Calculated properties

According to HSE06@PBE, an ultrathin sheet of Ge2SSe (space group P21/m) (1L) has an electron affinity of 3.1 eV.
At the HSE level, a (110)-oriented surface of antifluorite K2O (space group Fm-3m) (6.7 Å thick film) shows an electron affinity of 1.4 eV.
At the HSE06@PBE level, an ultrathin sheet of rhombohedral Bi2Se3 (1L) shows an electron affinity of 4.8 eV.
At the optB88-vdW level, a (10-10)-oriented surface of 2H-SiC (H-capped slab of thickness 5.4 Å) shows an electron affinity of 1.5 eV.
According to HSE06@PBE, a (100)-oriented surface of AlIn2As3 (space group I-4m2) (8.4 Å thick film) has an electron affinity of 3.7 eV.
At the HSE06@PBE level, a (010)-oriented surface of SnSiO4 (space group Cmmm) (12.9 Å thick film) shows an electron affinity of 5.4 eV.
At the HSE level, an ultrathin sheet of SnGeS2Se2 (space group Pm) (3L) (remark: doubtful) shows an electron affinity of 5.2 eV.
According to GGA-PBE, the (100) surface of AlGaN2 (space group P-4m2) (7.9 Å film) has an electron affinity of 3.6 eV.